{"compound": "NaAuTe", "space_group": "P63/mmc", "system": "I substituting for Te, 1 in 8", "method": "PBE", "remark": "doubtful: it includes the strain energy of another functional's geometry", "substitution energy E_sub [eV]": 0.24}
{"compound": "Cd4SeS2Te", "space_group": "Pmm2", "method": "Stillinger-Weber (force field)", "S-wave velocity of the polycrystalline material [km s⁻¹]": 2.401, "elastic Debye temperature θD [K]": 262.7}